## bcc metallic silver
GFN1-xTB (tight binding) results
structural energy difference ΔE relative to the fcc phase: 40.20 meV/atom